Compound  System  Functional  Remark  Result
clean (0001) surface of ruthenium  reaction Hf(NMe2)4 → C8H23HfN4* + H* (by C-H scission; Hf(NMe2)4 = tetrakis(dimethylamido)hafnium) at a full inhibitor layer of chlorotrimethylsilane (bound by SiMe3Cl → SiC3H8Cl* + ½ H2; 1.9 per nm²), less one molecule per cell,, 1.57 nm² supercell, gas pressure 10 Pa  transition-state theory on rev-vdW-DF2//r2SCAN+rVV10  not checked against measurements; the inhibitors move aside, over an unknown barrier; the reference layer relaxed to a lower form; with estimated vibrations  Arrhenius activation energy referenced to the adsorbed state at 250 °C 0.26 eV; log k (base 10, k in s⁻¹) for the surface reaction from the adsorbed state at 250 °C 10.6; log10(k_−1/s⁻¹) for the reverse step at 250 °C 5.9; decadic logarithm of the reaction probability per incident molecule at 250 °C 0.0
amorphous Si3N4, surface groups: 4.3 NH2/nm² + 4.3 NH/nm²  reaction N-H* + HfCp2Cl2 → N-Hf(C5H5)2Cl* + HCl (HfCp2Cl2 = dichlorobis(cyclopentadienyl)hafnium) at a full inhibitor layer of acetylacetone (enol) (bound by Hacac + NH2* → C5H7O2* + NH3; 3.4 per nm²), less one molecule per cell,, 1.16 nm² supercell, gas pressure 10 Pa  transition-state theory on HSE06-D3(BJ)//r2SCAN+rVV10  not checked against measurements; from a constrained structure, not a true saddle; its edge-sharing tetrahedra may be unusually reactive; one patch of a glass that a learned potential made; the products lie above the transition state; the slab has a lower form; with estimated vibrations  Arrhenius activation energy referenced to the adsorbed state at 250 °C 2.71 eV; log k (base 10, k in s⁻¹) for the surface reaction from the adsorbed state at 250 °C -14.8; decadic logarithm of the reaction probability per incident molecule at 250 °C -24.0
clean (100)-oriented TiN surface  reaction MoO2Cl2 → MoO2Cl* + Cl* at a full inhibitor layer of trimethoxy(phenyl)silane (bound by SiPh(OMe)3 → SiC8H11O2* + CH3O*; 1.1 per nm²), less one molecule per cell,, 1.78 nm² supercell, gas pressure 10 Pa  transition-state theory on optB88-vdW//r2SCAN+rVV10  not checked against measurements; with estimated vibrations  Arrhenius activation energy referenced to the adsorbed state at 400 °C 0.68 eV; log k (base 10, k in s⁻¹) for the surface reaction from the adsorbed state at 400 °C 8.1; log10(k_−1/s⁻¹) for the reverse step at 400 °C 9.6; log₁₀ of the forward reaction rate per surface site (s⁻¹) at 400 °C, back reaction ignored 4.2
amorphous HfO2 with 6.7 OH/nm²  reaction aniline → aniline* (which only swaps a proton with the surface), 1.19 nm² supercell, gas pressure 10 Pa  transition-state theory on r2SCAN+rVV10  this method missed its lab check on sticking probabilities; one patch of a glass that a learned potential made; the saddle may be that of another motion; the step only swaps a proton, and leaves the molecule whole; with estimated vibrations  Arrhenius activation energy referenced to the adsorbed state at 250 °C 1.10 eV; log10(A / s⁻¹) for the reaction from the adsorbed state at 250 °C 13.1; log k (base 10, k in s⁻¹) for the surface reaction from the adsorbed state at 250 °C 2.5; log₁₀ of the forward reaction rate per surface site (s⁻¹) at 250 °C, back reaction ignored 0.9
amorphous SiO2 with 4.1 OH per nm²  reaction O-H* + MoO2Br2 → O-MoO2Br* + HBr, 1.45 nm² cell, gas at 10 Pa  transition-state theory on optB88-vdW//r2SCAN+rVV10  r2SCAN+rVV10 missed its lab check on sticking probabilities; one patch of a glass that a learned potential made; the slab has a lower form  Arrhenius activation energy referenced to the adsorbed state at 250 °C 0.95 eV; log k (base 10, k in s⁻¹) for the surface reaction from the adsorbed state at 250 °C 3.4; log10(k_−1/s⁻¹) for the reverse step at 250 °C 9.2; decadic logarithm of the reaction probability per incident molecule at 250 °C -5.2
bare Cu(111)  reaction RuCp2 → C10H9Ru* + H* (by C-H scission; RuCp2 = bis(cyclopentadienyl)ruthenium) at a full inhibitor layer of butanethiol (bound by BuSH → C4H9S* + ½ H2; 6.1 per nm²), less one molecule per cell,, 1.48 nm² cell, gas at 10 Pa  transition-state theory on optB88-vdW//r2SCAN+rVV10  not checked against measurements; with estimated vibrations  Arrhenius activation energy referenced to the adsorbed state at 250 °C 2.33 eV; log k (base 10, k in s⁻¹) for the surface reaction from the adsorbed state at 250 °C -9.7; log10(k_−1/s⁻¹) for the reverse step at 250 °C 8.5; decadic logarithm of the reaction probability per incident molecule at 250 °C -22.5
H-passivated Si(110) with a single H bonded to every outermost Si atom  reaction PH2(tBu) → PH(tBu)* + H* (opening one of the surface's Si-Si bonds; PH2(tBu) = (tert-butyl)phosphine), 1.25 nm² supercell, gas pressure 10 Pa  transition-state theory on r2SCAN+rVV10  this method missed its lab check on sticking probabilities  Arrhenius activation energy referenced to the adsorbed state at 250 °C 1.54 eV; log10(A / s⁻¹) for the reaction from the adsorbed state at 250 °C 11.7; log k (base 10, k in s⁻¹) for the surface reaction from the adsorbed state at 250 °C -3.1; log10(k_−1/s⁻¹) for the reverse step at 250 °C 1.9; log₁₀ of the forward reaction rate per surface site (s⁻¹) at 250 °C, back reaction ignored -12.8
clean (110) surface of tungsten  reaction MoCl5 → MoCl4* + Cl* at a full inhibitor layer of p-toluidine (bound by toluidine → C7H8N* + ½ H2; 2.0 per nm²), 1.48 nm² supercell, gas pressure 10 Pa  transition-state theory on rev-vdW-DF2//r2SCAN+rVV10  not checked against measurements; each molecule is taken to wait as the bound ion; the adsorbed precursor is ionized, so this holds only at about one per cell; the inhibitors move aside, over an unknown barrier; with estimated vibrations  Arrhenius activation energy referenced to the adsorbed state at 400 °C 2.84 eV; log k (base 10, k in s⁻¹) for the surface reaction from the adsorbed state at 400 °C -9.9; log₁₀ of the forward reaction rate per surface site (s⁻¹) at 400 °C, back reaction ignored -9.9